* HfNbV2O8 (space group C2/m), spins ferromagnetic: DFT-LDA mean atomic volume 11 A^3/atom